Calculated properties

| Compound | Symmetry | System | Functional | Remark | Result |
|---|---|---|---|---|---|
| Y$_6$In$_5$Ga | Cmmm | - | vdW-DF3-opt2 | - | theoretical band gap 0.00 eV |
| L12 MnPt3 | Pm-3m | As substituting for Mn, 1 in 8 | PBEsol | - | D(E) averaged from about 0.4 eV below to about 0.4 eV above E$_F$ 0.801 states/eV per atom; spin polarization ratio near the Fermi energy 30.00 %; total spin moment per cell 30.01 μB; largest single-site spin moment (m$_{max}$) 3.789 μB |
| Hf$_2$TiSiC$_4$ | P3m1 | - | PBEsol | - | average volume per atom 13.6 Å^3/atom |
| AcLaS$_4$ | Cm | (010) face, 10.3 Å film | SCAN | doubtful: it includes the strain energy of another functional's geometry | surface energy γ 0.62 J m-2 |
| SnN$_2$ | Pa$\bar{3}$ | (001) face, 5.1 Å film | HSE12s | - | electron affinity χ 3.49 eV |
| HfTa2Al2 | P4/mbm | (101) surface, 10.8 Å film | r2SCAN+SOC | - | work function Φ 3.89 eV |
| MgSc5Ni4 | P4/mmm | - | LDA | - | D(E) averaged from about 0.2 eV below to about 0.2 eV above E$_F$ 0.753 states/eV per atom |
| zirconium germanate | C2/c | Na$_{\mathrm{Zr}}$, 1 in 4 | mBEEF | - | total spin moment per cell 3 μB; largest single-site spin moment (m$_{max}$) 0.592 μB |
| CrCuAl | P4/nmm | (101) face, 8.3 Å film | PBEsol | - | work function Φ 4.13 eV |
| NbMo5 | C2/m | Ta substituting for Nb, 1 in 6 | PBEsol | - | D(E) averaged from about 0.4 eV below to about 0.4 eV above E$_F$ 0.584 states/eV per atom |
| HfTeSe$_4$ | - | ultrathin sheet | HSE06 | - | electron affinity χ 4.42 eV |
| Zr$_3$Ti$_2$Ag | P4/mmm | (110) face, 10.8 Å film | HSE06 | - | theoretical band gap 0.00 eV |